According to RPBE//rev-vdW-DF2, atomic I adsorbed on Ru(0001) precovered with 4.9 C2H5 per nm² (1.02 nm² cell) (remark: the same calculation in rev-vdW-DF2 missed its lab check on clean surfaces; the layer has a lower arrangement that the search missed; the search may have missed a lower arrangement of the layer) has an adsorption energy (negative if bound) of -2.42 eV and a change in adsorption energy from the clean surface (positive if weaker) of 0.56 eV. At the optB88-vdW//rev-vdW-DF2 level, PtF6 adsorbed on Si-terminated PtSi(011) (axes b < a < c) precovered with 2.5 H per nm² (1.58 nm² cell) (remark: the same calculation in rev-vdW-DF2 missed its lab check on clean surfaces; it may split as it lands) shows an adsorption energy (negative if bound) of -6.70 eV. At the rev-vdW-DF2 level, the HBr adsorption complex on clean Re(0001) (adsorbed without dissociation, 0.95/nm²) (remark: the same calculation in r2SCAN+rVV10 missed its lab check; at best metastable, as a reacted form is lower in r2SCAN+rVV10) shows an adsorption energy (negative if bound) of -0.43 eV. According to vdW-DF2, RuCp2 adsorbed on bare θ-TaN(0001), ending in Ta (adsorbed without dissociation, 1.12/nm²) (remark: the same calculation in r2SCAN+rVV10 missed its lab check; partly dissociated, with a bond stretched by over 18%; the surface is metastable, as it has a lower form) has an adsorption energy (negative if bound) of -3.48 eV. At the RPBE-D3//r2SCAN+rVV10 level, EtSH adsorbed on GaAs(100)-(2×2), ending in As-S pairs (adsorbed without dissociation, 0.78/nm²) (remark: not checked against measurements) shows an adsorption energy (negative if bound) of -0.53 eV. At the RPBE//rev-vdW-DF2 level, H2 adsorbate on Rh(111) with a preadsorbed Me-amd density of 2.5 nm⁻² (1.57 nm² cell, Me-amd: N,N'-dimethylacetamidinate) (remark: the same calculation in rev-vdW-DF2 missed its lab check on clean surfaces; it may split as it lands) shows an adsorption energy (negative if bound) of -0.03 eV. At the r2SCAN+rVV10 level, HNEt2 adsorbed on Si(111), with one H on each top Si atom (coverage 0.87 per nm², intact) (remark: not checked against measurements) shows an adsorption energy (negative if bound) of -0.32 eV. According to RPBE-D3//r2SCAN+rVV10, WCl6 adsorbate on a bare m-HfO2(-111) slab (adsorbed without dissociation, 0.76/nm²) (remark: not checked against measurements; at best metastable, as a reacted form is lower in r2SCAN+rVV10; a bond of the surface opens) has an adsorption energy (negative if bound) of -0.94 eV.